We ran PBEsol+DMFT on the (100) surface of Mn3Ga2Al2 (C2/m) (4.0 Å film) and found that its maximum PM-phase persistent d-shell moment is 3.507 μ_B and its max. d-shell μ_inst is 3.647 μ_B. When Mn substituting for Hf in HfTi3C2 (P-3m1) (16.7% Mn) is calculated with PBEsol+DMFT, the maximum PM-phase persistent d-shell moment is 1.338 μ_B and the max. d-shell μ_inst is 2.356 μ_B. We ran PBEsol+DMFT on the point defect Ni_Si (site 3 of 3) in 6H-SiC (P6₃mc, No. 186) (1 out of 24) and found that its maximum PM-phase persistent d-shell moment is 0.214 μ_B and its max. d-shell μ_inst is 1.050 μ_B. When Hf₆Fe₅Rh (C2/m, No. 12) is calculated with PBEsol+DMFT, the maximum PM-phase persistent d-shell moment is 0.327 μ_B and the max. d-shell μ_inst is 1.677 μ_B. When LaScPtNiZn₄ (Amm2, No. 38) is calculated with PBEsol+DMFT, the maximum PM-phase persistent d-shell moment is 0.019 μ_B, the max. d-shell μ_inst is 0.909 μ_B and the m*/m_band is 1.033. When MAX-phase Nb₂GaC is calculated with PBEsol+DMFT, the maximum PM-phase persistent d-shell moment is 0.047 μ_B and the max. d-shell μ_inst is 1.692 μ_B. When a (110) slab of MgMnBi₂S₄Br₂ (C2/m, No. 12) (d_slab = 11.1 Å) is calculated with PBEsol+DMFT (remark: not the ground state), the maximum PM-phase persistent d-shell moment is 4.818 μ_B and the max. d-shell μ_inst is 4.837 μ_B. We ran PBEsol+DMFT on a (11-20) slab of CoCu₂Al₃ (P3m1, No. 156) (d_slab = 4.1 Å) and found that its maximum PM-phase persistent d-shell moment is 0.991 μ_B, its max. d-shell μ_inst is 1.586 μ_B and its m*/m_band is 2.151. When a (010) slab of MnRh₆Al₅ (Cmmm, No. 65) (d_slab = 12.6 Å) is calculated with PBEsol+DMFT, the maximum PM-phase persistent d-shell moment is 3.873 μ_B and the max. d-shell μ_inst is 3.990 μ_B. We ran PBEsol+DMFT on a (110) slab of Ta₃W₄Cr (P4/mmm, No. 123) (d_slab = 4.5 Å) and found that its maximum PM-phase persistent d-shell moment is 0.276 μ_B, its max. d-shell μ_inst is 1.944 μ_B and its m*/m_band is 1.044. When the (010) surface of CrGa2Sb2 (Ibam) (11.7 Å film) is calculated with PBEsol+DMFT, the maximum PM-phase persistent d-shell moment is 2.236 μ_B and the max. d-shell μ_inst is 2.805 μ_B. We ran PBEsol+DMFT on a neutral Pd vacancy (next to 8 Pd and 4 Ti) in TiMnPd6 (P4/mmm) (32-atom cell) and found that its maximum PM-phase persistent d-shell moment is 4.144 μ_B and its max. d-shell μ_inst is 4.216 μ_B. We ran PBEsol+DMFT on a (001) slab of Zr₂VMnGe₂ (P-4m2, No. 115) (d_slab = 14.1 Å) and found that its maximum PM-phase persistent d-shell moment is 1.529 μ_B, its max. d-shell μ_inst is 2.458 μ_B and its m*/m_band is 1.805. We ran PBEsol+DMFT on a (100) slab of RbMnP (P4/nmm, No. 129) (d_slab = 13.4 Å) and found that its maximum PM-phase persistent d-shell moment is 3.062 μ_B and its max. d-shell μ_inst is 3.303 μ_B. We ran PBEsol+DMFT on Sr₂NiBiO₆ (I4/mmm, No. 139) and found that its maximum PM-phase persistent d-shell moment is 0.228 μ_B, its max. d-shell μ_inst is 1.252 μ_B and its m*/m_band is 1.428. When Nb substituting for Ta (site 2 of 2) in 6R-TaS2 (R3m) (12.5% Nb) is calculated with PBEsol+DMFT, the maximum PM-phase persistent d-shell moment is 0.212 μ_B and the max. d-shell μ_inst is 1.701 μ_B.